Calculated properties

At the LDA level, the Sc6Ge2PTe3(010) surface in C2/m (11.8 Å thick film) (remark: doubtful: it includes the strain energy of another functional's geometry) shows a specific surface energy of 1.37 J/m². At the r2SCAN+rVV10 level, a V_Se⁰ center (site 5 of 5) in Cd3Zn3Se5Te in Cm (36-atom supercell, elemental reference states) (remark: doubtful: it includes the strain energy of another functional's geometry) shows an energy of formation of 2.83 eV. According to GGA-PBEsol, Ti6SiC2 in P-6 has a heat of formation of -0.57 eV/atom. According to MACE-MPA-0 (machine-learned potential), a Ca_Ag center (site 2 of 2) in 4H-Ag in P63/mmc (1 out of 36) has a substitution energy of -0.60 eV. According to HISS+SOC, the Li2CaI4(010) surface in C2/m (11.4 Å thick film) has a calculated energy gap of 4.54 eV. According to DD-r2SCANH+SOC, Zn6S5Te in C2 has a calculated widest DOS gap near the Fermi level EF of 3.167 eV and a calculated energy of the lowest unoccupied state relative to the highest occupied state of 3.167 eV. According to PBEsol+DMFT, a Fe_Ga center in Mn3GaN in Pm-3m (1 out of 7) has a long-time d-shell moment in the paramagnet (maximum over sites) of 2.102 μB and a largest equal-time local magnetic moment of any d shell of 2.591 μB. According to HISS, the V8Au(100) surface in I4/mmm (13.3 Å thick film) (remark: doubtful: a missing or small moment may come from starting with too little spin, or none) has an E_vac − EF of 3.50 eV. At the optB88-vdW level, the FeCo4(0001) surface in R-3m (12.0 Å thick film) (remark: doubtful: it includes the strain energy of another functional's geometry) shows a specific surface energy of 2.97 J/m². At the GGA-PBEsol level, a Ti_Hf center in HfZrNbN3 in P-6m2 (1 out of 8) shows a substitution energy of 0.11 eV. At the DD-RSH-CAM level, a S_F center (2-fold site) in Zn2SiF8 in C2/m (1 out of 24) (remark: doubtful) shows a calculated widest DOS gap near the Fermi level EF of 6.262 eV. At the PBEsol+DMFT level, a (10-11) film of Fe3Ga2 (about 8 Å thick) shows a long-time d-shell moment in the paramagnet (maximum over sites) of 2.078 μB and a largest equal-time local magnetic moment of any d shell of 2.470 μB.